Calculated properties

Q: What does MACE-MPA-0 (machine-learned potential) give for NiSc2Mg2 (space group I4/mmm, no. 139)?
A: The Voigt–Reuss–Hill shear modulus is 30.05 GPa, the VRH Young's modulus is 76.40 GPa, the stiffness matrix element C11 is 106.2 GPa, the stiffness matrix element C12 is 29.09 GPa, the stiffness matrix element C13 is 40.86 GPa and the stiffness matrix element C33 is 71.82 GPa.

Task: estimate the PET-OMat-S (machine-learned potential) result for ordered HgS0.25Te0.75 (space group R3m, no. 160).
Answer: Voigt–Reuss–Hill shear modulus 13.61 GPa, VRH Young's modulus 36.19 GPa, stiffness matrix element C11 57.27 GPa, stiffness matrix element C12 24.43 GPa, stiffness matrix element C13 23.63 GPa and stiffness matrix element C33 60.89 GPa

Task: estimate the PET-MAD-S 1.6 (machine-learned potential) result for Mg2GeSiAs4 (space group I-42m, no. 121).
Answer: Voigt–Reuss–Hill shear modulus 29.16 GPa, VRH Young's modulus 74.83 GPa, stiffness matrix element C11 77.41 GPa, stiffness matrix element C12 49.59 GPa, stiffness matrix element C13 40.29 GPa and stiffness matrix element C33 103.6 GPa

Q: What does GGA-PBEsol give for AlVNb2N2 (space group Imm2, no. 44)?
A: The Voigt–Reuss–Hill shear modulus is 92.85 GPa, the VRH Young's modulus is 242.7 GPa, the orientationally averaged unscreened plasma frequency is 3.341 eV, the direction-averaged resistivity scaling figure of merit (ρ_0λ) is 15.11 10⁻¹⁶ Ω m², the ν_H is 0.307 and the polycrystalline longitudinal elastic wave velocity v_l is 7.126 km s⁻¹.

Q: What does GGA-PBEsol give for Ga2S2Te (space group I4_1md, no. 109)?
A: The Voigt–Reuss–Hill shear modulus is 20.01 GPa, the VRH Young's modulus is 48.42 GPa, the stiffness matrix element C11 is 58.92 GPa, the stiffness matrix element C12 is 13.16 GPa and the stiffness matrix element C13 is 13.56 GPa.

Task: estimate the PET-OMat-S (machine-learned potential) result for InAuCs2H6 (space group Cm, no. 8).
Answer: Voigt–Reuss–Hill shear modulus 3.21 GPa, VRH Young's modulus 8.38 GPa, ν_H 0.306, polycrystalline longitudinal elastic wave velocity v_l 1.669 km s⁻¹, transverse acoustic velocity v_T in polycrystalline form 0.883 km s⁻¹ and Debye temperature from elastic constants 102.5 K

Task: estimate the PET-MAD-S 1.6 (machine-learned potential) result for Ir2Ta2La (space group I4/mmm, no. 139).
Answer: Voigt–Reuss–Hill shear modulus 39.86 GPa, VRH Young's modulus 105.3 GPa, stiffness matrix element C11 167.9 GPa, stiffness matrix element C12 81.42 GPa, stiffness matrix element C13 62.79 GPa and stiffness matrix element C33 143.1 GPa

Task: estimate the SevenNet-l3i5 (machine-learned potential) result for ZrNbAl (space group P63/mmc).
Answer: Voigt–Reuss–Hill shear modulus 17.72 GPa, VRH Young's modulus 50.89 GPa, stiffness matrix element C11 174.9 GPa, stiffness matrix element C12 162.1 GPa, stiffness matrix element C13 67.53 GPa and stiffness matrix element C33 244.6 GPa

Task: estimate the PET-MAD-S 1.6 (machine-learned potential) result for Cd2RbCsAs2 (space group P4mm, no. 99).
Answer: Voigt–Reuss–Hill shear modulus 13.38 GPa, VRH Young's modulus 33.07 GPa, stiffness matrix element C11 50.94 GPa, stiffness matrix element C12 8.40 GPa, stiffness matrix element C13 12.63 GPa and stiffness matrix element C33 25.75 GPa

Task: estimate the PET-OMat-S (machine-learned potential) result for Cr2SrSb2 (space group P-3m1, no. 164).
Answer: Voigt–Reuss–Hill shear modulus 16.64 GPa, VRH Young's modulus 44.28 GPa, stiffness matrix element C11 63.74 GPa, stiffness matrix element C12 37.61 GPa, stiffness matrix element C13 31.14 GPa and stiffness matrix element C33 65.43 GPa

Task: estimate the MACE-MPA-0 (machine-learned potential) result for Ni2PdCoN (space group P4/mmm, no. 123) (remark: not the ground state).
Answer: Voigt–Reuss–Hill shear modulus 76.38 GPa, VRH Young's modulus 202.9 GPa, stiffness matrix element C11 307.5 GPa, stiffness matrix element C12 135.4 GPa, stiffness matrix element C13 148.9 GPa and stiffness matrix element C33 292.6 GPa

Task: estimate the GGA-PBEsol result for TiZnN2 (space group P3m1, no. 156) (remark: doubtful: two programs disagree under PBEsol).
Answer: Voigt–Reuss–Hill shear modulus 58.02 GPa, VRH Young's modulus 159.7 GPa, ν_H 0.376, polycrystalline longitudinal elastic wave velocity v_l 7.216 km s⁻¹, transverse acoustic velocity v_T in polycrystalline form 3.212 km s⁻¹ and Debye temperature from elastic constants 493.9 K

Q: What does MACE-MPA-0 (machine-learned potential) give for MgSn4S5 (space group R-3m, no. 166)?
A: The Voigt–Reuss–Hill shear modulus is 22.37 GPa, the VRH Young's modulus is 59.61 GPa, the stiffness matrix element C11 is 80.85 GPa, the stiffness matrix element C12 is 39.47 GPa, the stiffness matrix element C13 is 50.83 GPa and the stiffness matrix element C33 is 94.59 GPa.

Q: What does GGA-PBEsol give for Zn2Hg3Te5 (space group I-4m2)?
A: The Voigt–Reuss–Hill shear modulus is 17.06 GPa, the VRH Young's modulus is 45.42 GPa, the stiffness matrix element C11 is 71.56 GPa, the stiffness matrix element C12 is 25.02 GPa, the stiffness matrix element C13 is 38.07 GPa and the stiffness matrix element C33 is 58.89 GPa.

Task: estimate the PET-OMat-S (machine-learned potential) result for ordered Sr2Sb0.5As0.5 (space group P4/mmm, no. 123).
Answer: Voigt–Reuss–Hill shear modulus 14.72 GPa, VRH Young's modulus 37.96 GPa, stiffness matrix element C11 47.97 GPa, stiffness matrix element C12 28.80 GPa, stiffness matrix element C13 13.17 GPa and stiffness matrix element C33 64.22 GPa

Task: estimate the SevenNet-l3i5 (machine-learned potential) result for Al2Mo3Ti2Ta (space group C2, no. 5).
Answer: Voigt–Reuss–Hill shear modulus 64.16 GPa, VRH Young's modulus 170.8 GPa, ν_H 0.331, polycrystalline longitudinal elastic wave velocity v_l 5.595 km s⁻¹, transverse acoustic velocity v_T in polycrystalline form 2.815 km s⁻¹ and Debye temperature from elastic constants 374.1 K

Q: What does PET-OMAD-S (machine-learned potential) give for BAlN2 (space group R3m, no. 160)?
A: The Voigt–Reuss–Hill shear modulus is 150.4 GPa, the VRH Young's modulus is 376.7 GPa, the stiffness matrix element C11 is 459.8 GPa, the stiffness matrix element C12 is 165.5 GPa, the stiffness matrix element C13 is 91.34 GPa and the stiffness matrix element C33 is 677.2 GPa.

Q: What does EAM (force field) give for Zr2PdNi3Al2 (space group P3m1)?
A: The Voigt–Reuss–Hill shear modulus is 19.55 GPa, the VRH Young's modulus is 55.49 GPa, the stiffness matrix element C11 is 132.0 GPa, the stiffness matrix element C12 is 115.4 GPa, the stiffness matrix element C13 is 88.13 GPa and the stiffness matrix element C33 is 188.6 GPa.

Q: What does PET-MAD-S 1.6 (machine-learned potential) give for Cs2SCl4IBr (space group I4mm, no. 107)?
A: The Voigt–Reuss–Hill shear modulus is 6.46 GPa, the VRH Young's modulus is 16.19 GPa, the ν_H is 0.254, the polycrystalline longitudinal elastic wave velocity v_l is 2.325 km s⁻¹, the transverse acoustic velocity v_T in polycrystalline form is 1.336 km s⁻¹ and the Debye temperature from elastic constants is 137.8 K.

Q: What does EAM (force field) give for MoW2Co (space group Ama2)?
A: The Voigt–Reuss–Hill shear modulus is 110.1 GPa, the VRH Young's modulus is 290.9 GPa, the largest normal-mode wavenumber at the simulation cell's Brillouin-zone center is 345.0 cm^-1, the excess enthalpy over a mechanical mixture of Pm-3n Mo3Co and Pm-3n W3Co is -5.208 meV/atom, the ν_H is 0.322 and the polycrystalline longitudinal elastic wave velocity v_l is 5.470 km s⁻¹.

Q: What does PET-OMAD-S (machine-learned potential) give for Al2InSb3 (space group Pmn2_1, no. 31)?
A: The Voigt–Reuss–Hill shear modulus is 24.60 GPa, the VRH Young's modulus is 63.07 GPa, the ν_H is 0.282, the empirical-model Hv is 3.715 GPa, the polycrystalline longitudinal elastic wave velocity v_l is 4.108 km s⁻¹ and the transverse acoustic velocity v_T in polycrystalline form is 2.264 km s⁻¹.

Q: What does PET-OMAD-S (machine-learned potential) give for SnAl4Sb2Te (space group I-42m, no. 121)?
A: The Voigt–Reuss–Hill shear modulus is 25.94 GPa, the VRH Young's modulus is 65.59 GPa, the stiffness matrix element C11 is 70.01 GPa, the stiffness matrix element C12 is 35.51 GPa, the stiffness matrix element C13 is 34.21 GPa and the stiffness matrix element C33 is 69.35 GPa.

Q: What does r²SCAN give for IrLuF6 (space group R-3, no. 148)?
A: The Voigt–Reuss–Hill shear modulus is 18.09 GPa, the VRH Young's modulus is 40.93 GPa, the stiffness matrix element C11 is 34.63 GPa, the stiffness matrix element C12 is -3.93 GPa and the stiffness matrix element C13 is 20.95 GPa.

Task: estimate the PET-MAD-S 1.6 (machine-learned potential) result for PbCdSTe (space group R3m).
Answer: Voigt–Reuss–Hill shear modulus 5.07 GPa, VRH Young's modulus 14.18 GPa, stiffness matrix element C11 57.75 GPa, stiffness matrix element C12 50.38 GPa, stiffness matrix element C13 12.11 GPa and stiffness matrix element C33 14.98 GPa

Q: What does GGA-PBEsol give for TiHgCu2SSe3 (space group Cm, no. 8)?
A: The Voigt–Reuss–Hill shear modulus is 14.71 GPa, the VRH Young's modulus is 41.31 GPa, the ν_H is 0.404, the polycrystalline longitudinal elastic wave velocity v_l is 3.870 km s⁻¹ and the transverse acoustic velocity v_T in polycrystalline form is 1.552 km s⁻¹.

Q: What does PET-MAD-S 1.6 (machine-learned potential) give for Cu2AlGaO4 (space group P-3m1) (1 + 1 superlattice)?
A: The Voigt–Reuss–Hill shear modulus is 79.80 GPa, the VRH Young's modulus is 207.8 GPa, the largest normal-mode wavenumber at the simulation cell's Brillouin-zone center is 777.1 cm^-1, the ν_H is 0.302, the polycrystalline longitudinal elastic wave velocity v_l is 7.003 km s⁻¹ and the transverse acoustic velocity v_T in polycrystalline form is 3.730 km s⁻¹.

Q: What does SevenNet-0 (machine-learned potential) give for Ta2VC (space group P63/mmc)?
A: The Voigt–Reuss–Hill shear modulus is 50.36 GPa, the VRH Young's modulus is 140.6 GPa, the stiffness matrix element C11 is 310.9 GPa, the stiffness matrix element C12 is 194.9 GPa, the stiffness matrix element C13 is 173.6 GPa and the stiffness matrix element C33 is 314.5 GPa.

Task: estimate the GGA-PBEsol result for HgSnS2 (space group R-3m, no. 166).
Answer: Voigt–Reuss–Hill shear modulus 12.89 GPa, VRH Young's modulus 32.94 GPa, stiffness matrix element C11 85.14 GPa, stiffness matrix element C12 27.36 GPa, stiffness matrix element C13 9.99 GPa and stiffness matrix element C33 19.45 GPa

Task: estimate the PET-MAD-S 1.6 (machine-learned potential) result for AlGaLi2O4 (space group I-4, no. 82).
Answer: Voigt–Reuss–Hill shear modulus 53.57 GPa, VRH Young's modulus 136.6 GPa, stiffness matrix element C11 134.1 GPa, stiffness matrix element C12 72.33 GPa, stiffness matrix element C13 88.87 GPa and stiffness matrix element C33 152.0 GPa

Q: What does PET-OMAD-S (machine-learned potential) give for NbMo2C2 (space group R-3m)?
A: The Voigt–Reuss–Hill shear modulus is 63.17 GPa, the VRH Young's modulus is 175.4 GPa, the stiffness matrix element C11 is 407.0 GPa, the stiffness matrix element C12 is 168.9 GPa, the stiffness matrix element C13 is 197.3 GPa and the stiffness matrix element C33 is 421.8 GPa.

Task: estimate the PET-OMat-S (machine-learned potential) result for InNiCoMn (space group F-43m, no. 216).
Answer: Voigt–Reuss–Hill shear modulus 59.47 GPa, VRH Young's modulus 156.8 GPa, stiffness matrix element C11 182.8 GPa, stiffness matrix element C12 124.0 GPa, stiffness matrix element C44 94.98 GPa and ν_H 0.318

Q: What does PET-OMAD-S (machine-learned potential) give for Mo2HfTaP4 (space group Pmm2, no. 25)?
A: The Voigt–Reuss–Hill shear modulus is 112.5 GPa, the VRH Young's modulus is 282.2 GPa, the ν_H is 0.254, the polycrystalline longitudinal elastic wave velocity v_l is 6.096 km s⁻¹, the transverse acoustic velocity v_T in polycrystalline form is 3.500 km s⁻¹ and the Debye temperature from elastic constants is 466.6 K.